Simulation summary

CuAu in Imma by DFT-HSE06 => calculated bandgap 0.00 eV
tetragonal Mg$_6$ZnVO$_8$ in P4/mmm, #123 by DFT-HSE06 => calculated bandgap 2.23 eV
orthorhombic BaMg$_2$Ti$_2$O$_7$ in Imm2, #44 by DFT-HSE06 => calculated bandgap 3.84 eV
C17H14N4OS in P-1 by DFT-HSE06 => calculated bandgap 3.46 eV
KPdUSe3 in Cmcm by DFT-HSE06 => calculated bandgap 0.66 eV
cubic Rb$_2$NpPuO$_6$ in Fm$\bar{3}$m, #225 by DFT-HSE06 => calculated bandgap 2.75 eV
tetragonal Sr$_2$RhBiN in P4/mmm, #123 by r2SCAN+rVV10 => calculated bandgap 0.00 eV
C7H10ClN in Pca21 by DFT-HSE06 => calculated bandgap 5.16 eV
orthorhombic HfFe$_4$Si$_2$ in Pnnm, #58 by DFT-HSE06 => calculated bandgap 0.00 eV
orthorhombic LiAg$_5$Br$_2$Cl$_4$ in Amm2, #38 by DFT-HSE06 => calculated bandgap 2.53 eV
triclinic C$_{26}$H$_{20}$N$_2$S$_6$ in P$\bar{1}$, #2 by DFT-HSE06 => calculated bandgap 1.07 eV
tetragonal Ba$_2$HI$_2$F in P$\bar{4}$m2, #115 by DFT-HSE06 => calculated bandgap 4.53 eV
Sr2ScPt3As4 in P-4m2 by DFT-r2SCAN => calculated bandgap 0.00 eV
Li6NiF8 in Fm-3m by DFT-HSE06 => calculated bandgap 6.71 eV
orthorhombic La$_2$MgZnS$_5$ in Cmc2$_1$, #36 by DFT-r2SCAN => calculated bandgap 1.57 eV
rhombohedral CsTlBr$_2$ in R$\bar{3}$m, #166 by DFT-HSE06 => calculated bandgap 4.04 eV